| compound | case | method | remark | theoretical mean energy of the In p level in the gap (above the valence band edge) [eV] | theoretical bottom of the In p level in the gap (above the valence band edge) [eV] | theoretical top of the In p level in the gap (above the valence band edge) [eV] | degree of filling of the indium p level in the forbidden gap [%] | share on In of the In p level in the gap [%] |
|---|---|---|---|---|---|---|---|---|
| hexagonal SiC (4H, P6₃mc) with 3.0×10²¹ In atoms/cm³ occupying 6.25% of the C positions | periodically repeated neutral dopants, h site coordinated by 4 Si, r2SCAN lattice constants of the pristine host, site symmetry 3m, no SOC | r2SCAN | not checked against measurements; another form is close in energy, and other methods may prefer it | 1.96 | 1.31 | 2.57 | 83 | 33 |